First-principles data

crystal & space group & case & method & remark & result \\
\hline
Ni$_2$SnSb & P$\bar{6}$m2 & - & r2SCAN+rVV10 & - & cell volume per atom 16.8 Å3/atom \\
Y$_4$SnSiS$_2$ & I$\bar{4}$m2 & - & vdW-DF2 & - & E$_f$ -1.42 eV/atom \\
Zn$_7$S$_3$Te$_2$Se$_2$ & Imm2 & - & MACE-MPA-0 (machine-learned potential) & - & incompressibility 52 GPa \\
1T-CrTe$_2$ & - & sheet, N = 2 layers & hybrid DFT (HSE06) & - & maximum local spin moment 3.197 μ_B \\
LiSc$_2$RuO$_6$ & P2$_1$/c & - & r2SCAN+D3(BJ) & not the ground state & maximum local spin moment 1.754 μ_B \\
In$_3$Se$_2$S$_2$ & C2/m & (001) face, 13.3 Å slab & DFT (r2SCAN) & - & average nearest-neighbor distance ⟨d$_{NN}$⟩ 2.667 Å; slab thickness between the outermost nuclei 11.80 Å; smallest interatomic separation 2.582 Å \\
Na2LaBiTe4 & P2/m & neutral La-on-Na antisite (site 2 of 2), 32-atom cell & GAM & - & theoretical widest gap in the density of states around E$_F$ 1.400 eV; theoretical energy gap between occupied and unoccupied states 0.000 eV \\
Rb$_2$TiCl$_4$Br$_2$ & I4/mmm & (100) face, 7.1 Å slab & DFT (r2SCAN) & - & E$_{surf}$ 0.11 J/m² \\
La$_3$LuAl$_4$O$_{12}$ & Im$\bar{3}$m & - & DFT (r2SCAN) & - & electron effective mass 0.54 m_0 \\
ZrTaC & - & (110) film, approximately 9 Å thick, indexed in the unit cell of the ordered structure & N12 & - & work function 2.65 eV \\
Ru$_2$Rh$_3$Pt$_4$ & C2/m & - & PET-MAD-S 1.6 (machine-learned potential) & - & incompressibility 249 GPa \\
ZrSSe & Pmn2$_1$ & sheet, N = 3 layers & rVV10 & - & electron effective mass 0.73 m_0 \\
UPb2 & Cmmm & (100) surface, 4.5 Å film & PBEsol+SOC & - & net magnetization 0.48 μB/atom \\
LiLaC2N4 & P21/m & Cd substituting for Li, 1 in 4 & DFT (PBEsol) & doubtful & M$_{tot}$ per cell 0.106 μ_B; maximum local spin moment 0.010 μ_B \\
NaCl-type InAs & - & Mo dopant on an In site, sublattice concentration 1/16 & DFT (r2SCAN) & - & a-axis lattice constant 5.678 Å; average bond length at the dopant site (6 nearest neighbors) 2.598 Å; relative change in mean atomic volume -0.312 % \\
NiAu$_2$ & I4/mmm & Pt dopant on an Au site, sublattice concentration 1/18 & N12 & doubtful: it includes the strain energy of another functional's geometry & energy of substitution 0.10 eV \\